Sn1 Ta1, (001)-oriented slab, ~11 Å thick, outermost Sn replaced by Ge by HSE → electronic density of states near the Fermi level (within about 0.2 eV) 0.355 states/eV per atom
orthorhombic Ge4 In1 Pd3 Sr2 (space group C222, #21), substitutional Al impurity at the Ge site (Al_Ge) (site 2 of 3), 1 out of 12 by HSE → substitution energy -0.47 eV
rhombohedral Ag1 At1 Ca2 O6 (space group R3, #146) by HSE12 → calculated largest E_g near the Fermi energy 3.198 eV, calculated occupied-unoccupied gap 0.894 eV
SrCa5S6 (space group C2/m), (010) surface, 12.1 Å film by r²SCAN → EA 2.25 eV
triclinic As1 S1 Si1 (space group P-1, #2), 2D sheet, number of layers: 2 by HSE03 → calculated band gap E_g 2.03 eV
orthorhombic ordered Sr₀.₅Ca₀.₅Y₂O₄ (space group Amm2, #38) by GGA-PBEsol → ε(0) 21.3
tetragonal Ir1 Mg2 Si2 (space group P4/mbm, #127), neutral Ir vacancy (V_Ir), supercell size: 40 atoms by OFR2 → electronic density of states near the Fermi level (within about 0.4 eV) 0.210 states/eV per atom
monoclinic Al6 As1 P5 (space group Cm, #8), substitutional Ge impurity at the P site (Ge_P) (site 2 of 3), 1 out of 15 by r²SCAN → lattice constant a 6.773 Å, lattice parameter b 11.70 Å, lattice constant c 6.785 Å, average distance from the impurity site to the 4 nearest atoms 2.444 Å, change in average atomic volume 0.896 %
hexagonal S3 Ta2 (space group P6₃22, #182), substitutional Nb impurity at the Ta site (Nb_Ta) (site 1 of 3), 1 out of 24 by GGA-PBEsol → substitution energy -0.21 eV
triclinic ordered PbSnS₁.₅Te₀.₅ (space group P-1, #2), neutral Sn vacancy (V_Sn), supercell size: 32 atoms by r²SCAN → average outward displacement of the defect's nearest neighbors 0.157 Å, largest atomic shift in the host crystal 0.411 Å
hexagonal Pd2 Sc1 Sn1 (space group P6₃/mmc, #194), (10-10) surface plane, 3.9 Å thick film by r²SCAN+SOC → vacuum work function 3.88 eV
triclinic Bi1 O12 Sc2 Y5 (space group P1, #1) by SevenNet-0 (machine-learned potential) → shear sound speed (polycrystalline) 3.177 km/s, Debye temperature from elastic constants 432.4 K